{"compound": "GaSr₃P₃", "space_group": "Cmce, #64", "method": "r2SCAN+rVV10", "minimum Ga–P interatomic distance [Å]": 2.40, "minimum Sr–Ga interatomic distance [Å]": 3.07, "minimum Sr–P interatomic distance [Å]": 3.08}
{"compound": "SnCrO₄", "space_group": "P2₁/c, #14", "method": "r2SCAN+U and HSE06", "high-frequency relative permittivity": 6.30, "ionic contribution to the dielectric constant": 21.9, "optical index n": 2.51, "birefringence magnitude": 0.222, "reflectivity below the band gap": 0.185, "electronic polarizability αe [Å³ per formula unit]": 9.84}